compound & symmetry & case & method & remark & result & expt. \\
\hline
monoclinic MnNaRb$_2$O$_4$(010) surface & P2$_1$/m & film thickness 5.9 Å & r²SCAN & - & net moment 0.25 μB per atom & - \\
tetragonal InAgY$_4$(110) surface & P4/mmm & film thickness 10.0 Å & r²SCAN & - & surface energy 0.95 J/m² & - \\
ordered In$_{0.75}$Ga$_{0.25}$Se$_{0.75}$S$_{0.25}$ & - & Sn$_\text{Ga}$ defect in a sheet, 1/4 substitution & r²SCAN & - & lattice constant a 3.982 Å; lattice constant b 6.841 Å; height between the outermost atoms 5.420 Å; mean distance from the doped site to its 4 nearest neighbours 2.760 Å; change in area per atom 1.953 % & - \\
1T-PtSe2 & P-3m1 & Rh substituting for Pt, 1 in 9 & HSE06+D3(BJ) & doubtful: it includes the strain energy of another functional's geometry & substitution energy -0.77 eV & - \\
tetragonal InAgAu$_2$(100) surface & I$\bar{4}$m2 & film thickness 8.2 Å & GGA-PBEsol & - & calculated band gap 0.00 eV & - \\
RaIn2P2 & P63/mmc & Pb substituting for In, 1 in 12 & r²SCAN & - & lattice constant a 4.246 Å; lattice constant c 18.90 Å; mean distance from the doped site to its 4 nearest neighbours 2.835 Å; change in volume per atom 1.510 % & - \\
rhombohedral Al$_2$Au$_3$ & R$\bar{3}$m & Al$_\text{Au}^{0}$ defect (12-fold site), Au-rich environment, 35 atoms per supercell & HSE & doubtful: it includes the strain energy of another functional's geometry & defect formation energy 0.59 eV & - \\
monoclinic ordered CdSe$_{0.5}$S$_{0.25}$Te$_{0.25}$ & Cm & - & GGA-PBEsol & doubtful: the gap is so narrow that the bands may be inverted & hole mass (harmonic mean over directions) 0.144 m_e & - \\
2H-SnS2 & P-3m1 & Cd substituting for Sn, 1 in 9 & r²SCAN & doubtful: it includes the strain energy of another functional's geometry & substitution energy 2.18 eV & - \\
monoclinic LaBS$_3$(100) surface & P2$_1$/m & film thickness 5.0 Å & GGA-PBEsol & - & surface energy 0.21 J/m² & - \\
hexagonal CuSr & P6$_3$/mmc & Pt$_\text{Cu}$ defect (site 2 of 2), 1/16 substitution & r²SCAN & - & density of states within about 0.4 eV of the Fermi level 0.547 states/eV per atom & - \\
Hf2Ge & I4/mcm & Au substituting for Ge, 1 in 8 & DFT-LDA & - & density of states within about 0.4 eV of the Fermi level 0.625 states/eV per atom & - \\
orthorhombic SnCu$_2$S$_3$ & Cmc2$_1$ & - & HSE & - & calculated band gap 0.77 eV & - \\
tetragonal LaMg$_2$Si$_2$ & P4/mmm & - & r²SCAN & - & lattice constant a 4.317 Å; lattice constant c 5.826 Å & - \\
trigonal SnGeSe$_3$ & P$\bar{3}$1m & Bi$_\text{Sn}$ defect, 1/6 substitution & HSE & doubtful: it includes the strain energy of another functional's geometry & substitution energy -0.44 eV & - \\
Zr2Ti2Si3GeTe4 & Fmm2 & - & HISS & doubtful: it relaxed to a cell whose proportions differ from the given one's by over 8% & density of states within about 0.4 eV of the Fermi level 0.196 states/eV per atom; energy of mixing from ZrTiGe2Te2 and ZrTiSi2Te2 in the P4mm structure -0.452 meV/atom & - \\
tetragonal Sn$_5$AgSr$_2$ & I4mm & Ge$_\text{Sn}$ defect (8-fold site), 1/20 substitution & rev-vdW-DF2 & - & density of states within about 0.4 eV of the Fermi level 0.405 states/eV per atom & - \\
AgNO3 & R-3c & neutral N vacancy, 30-atom cell & GGA-PBEsol & - & net spin moment of the cell 1 μB; largest spin moment on one atom 0.228 μB & - \\
PtPd6Ag2 & C2/m & (100) surface, 4.1 Å film & HSE & - & work function 4.52 eV & - \\
rhombohedral AuCa$_2$O$_2$Cl & R$\bar{3}$m & - & r²SCAN & - & volume 18.9 Å³ per atom & - \\
triclinic ordered InP$_{0.5}$Sb$_{0.5}$ & P1 & P$_\text{Sb}^{0}$ defect (site 2 of 2), vs. pure elements, 36 atoms/cell & r2SCAN+SOC & doubtful: it includes the strain energy of another functional's geometry & defect formation energy -0.08 eV & - \\
CrP & I41md & (100) surface, 9.0 Å film & DFT-LDA & doubtful & work function 4.56 eV & - \\
cubic InLiFr$_2$Cl$_6$ & Fm$\bar{3}$m & Li$_\text{i}^{0}$ defect, 30-site supercell & HSE & - & calculated widest gap near the Fermi level 3.592 eV; calculated gap between filled and empty levels 0.000 eV & - \\
tetragonal InZr$_2$Mg & I4/mmm & H$_\text{i}^{0}$ defect, vs. pure elements, 32 atoms/cell & GGA-PBEsol & - & defect formation energy -0.74 eV & - \\
rock-salt BiLu & Fm$\bar{3}$m & Si$_\text{Bi}$ defect, with 25% silicon & LDA+SOC & - & density of states within about 0.4 eV of the Fermi level 0.373 states/eV per atom & - \\
rhombohedral ordered Ga$_{0.75}$Al$_{0.25}$As & R3m & V$_\text{Ga}^{0}$ defect (site 6 of 6), 48-site supercell & HSE & - & calculated widest gap near the Fermi level 0.603 eV; calculated gap between filled and empty levels 0.000 eV & Ga0.75Al0.25As (alloy, F-43m): band gap 1.81 eV (film, 300 K, direct, reflectivity) \\
orthorhombic ordered Mg$_{0.5}$Zn$_{0.5}$Te & Pnma & V$_\text{Zn}^{0}$ defect, 32-site supercell & DFT-LDA & doubtful: the moment doesn't fit the electron count, so bands are partly filled on this k-mesh & net spin moment of the cell 1.096 μB; largest spin moment on one atom 0.436 μB & - \\
trigonal CuMgAs(11$\bar{2}$0) surface & P3m1 & film thickness 8.2 Å & DFT-LDA & - & electron affinity 4.06 eV & - \\
rutile SnO$_2$(101) surface & - & film thickness 5.3 Å & HSEsol & - & ionization potential 8.45 eV & SnO2 (P42/mnm): ionisation energy 8.6 eV \\
orthorhombic BiSrLi & Pnma & - & HSE & - & calculated band gap 1.07 eV & - \\
MgBiO3 & R3 & - & HSE & - & energy of formation -1.58 eV per atom & - \\
monoclinic Rh$_8$IrRuV$_2$ & C2/m & - & MACE-MPA-0 (machine-learned potential) & - & transverse speed of sound in a polycrystal 3.462 km/s; elastic Debye temperature 476.2 K & - \\